{"compound": "O interstitial near the SiO2/4H-SiC(11-20) interface", "system": "1.1 Å into the 4H-SiC from interface 2, bonded to 2 Si at charge 0, bonded to 2 Si at charge -2", "method": "HSE06 hybrid DFT", "remark": "one site in one model; its rebonding leaves an atom further out short of a bond; not converged with the cell's size; its depth differs with its charge; this method missed its lab check", "transition level above valence band of 4H-SiC (-1/-2) [eV]": 2.25, "transition level below conduction band of 4H-SiC (-1/-2) [eV]": 0.88, "transition level above valence band of amorphous SiO2 (-1/-2) [eV]": 4.38, "transition level below conduction band of amorphous SiO2 (-1/-2) [eV]": 3.09}